Simulation summary

crystal; space group; case; functional; result
BiCa2LiO12Ti4; #105; -; r2SCANh; "computed minimum direct energy gap 2.80 eV; computed energy gap including spin-orbit interaction 2.77 eV; volumetric mass density 5.08 g/cm³; formation energy ΔEcp relative to the most competing phases 41 meV/atom"
Ga2GeN4Zn; #121; temperature: 300; Boltzmann equation in r2SCAN+rVV10; "average lattice thermal conductivity at 300 K (r2SCAN+rVV10) 93.0 W/m·K; worst-direction phonon thermal conductivity kph at 300 K (Boltzmann transport, r2SCAN) 91.68 W/m·K; max-to-min anisotropy ratio of the phonon thermal conductivity at 300 K from r²SCAN BTE calculations 1.04; r2SCAN BTE mode-averaged phonon linewidth normalized by frequency at 300 K 0.37 %; r2SCAN BTE coherent share of κ_lat at 300 K 0.20 %"